Calculated properties

the thermal ALD cycle MoOCl4 / purge / CH3CH(CH3)OH / purge for Mo on Mo(110) (doses: 10 Pa for 2 s then 100 Pa for 10 s, with 5 s purges) was studied in a mean-field microkinetic model on optB88-vdW//rev-vdW-DF2 (worse than guessing on published processes) (remark: this model missed its lab check; saturation is unsure, as dense layers rebuild the surface; no growth of Mo, with solid MoCl2 favoured; that may be false, as this functional puts deposition too far uphill; not yet steady), where its net Mo deposition per ALD cycle at 100 °C equals 0.00 atoms/nm².
thermal ALD of Mo3Si on Si-terminated Mo3Si(110) from MoH2Cp2, then SiH3CH3 (doses: 10 Pa for 2 s then 100 Pa for 10 s, with 5 s purges) was studied in a mean-field microkinetic model on r2SCAN+rVV10//rev-vdW-DF2 (worse than guessing on published processes) (remark: this model missed its lab check; growth from the precursor alone may be false; the model has no sink for the precursor's carbon, so any that stays limits growth; no growth of Mo3Si, with solid C favoured; that may be false, as this functional puts deposition too far uphill), where its net Mo deposition per ALD cycle at 100 °C equals 0.00 atoms/nm² and its net Si deposition per ALD cycle at 100 °C equals 0.00 atoms/nm².